Calculated properties

* θ-alumina, hafnium at the aluminum position, global-minimum configuration found for each charge state: HSE06 (remark: the supercell may bias an open shell's anisotropy; not checked against measurements) biaxial strain coefficient of the formation energy, (001) plane, tensile strain positive, charge state q = 0 -287 meV/%, strain derivative of the defect formation energy under uniaxial tension along [100], charge state 0 -72 meV/%
* ferroelectric orthorhombic hafnium oxide, pair made of a vacancy on the oxygen sublattice and titanium at the hafnium position, global-minimum configuration found for each charge state: r2SCAN (remark: the supercell may bias an open shell's anisotropy; not checked against measurements) sensitivity of the defect formation energy to biaxial tensile strain in the (001) plane, charge state +1, electron chemical potential at the VBM 8 meV/%, strain derivative of the defect formation energy under uniaxial tension along [100], charge state +1, Fermi level at the VBM -8 meV/%